compound & system & method & maximum displacement d$_{max}$ of any atom in the sheet [Å] & total m$_{spin}$ [Bohr magnetons] \\
\hline
one HF molecule on free-standing graphene with a four-atom hole (one C and its three neighbours) & at the equilibrium physisorption geometry & r2SCAN+rVV10 & 0.01 & 1 \\